{"formula": "a Si vacancy near the interface of SiO2 on 4H-SiC(1-100)", "case": "3.7 Å into the 4H-SiC from interface 1, at a site bonded to 4 C", "xc": "TASK", "remark": "one site in one model; one charge is only metastable; the same calculation in HSE06 missed its lab check", "thermodynamic charge-state transition energy (-3/-4) measured from the valence band top of 4H-SiC [eV]": 2.98}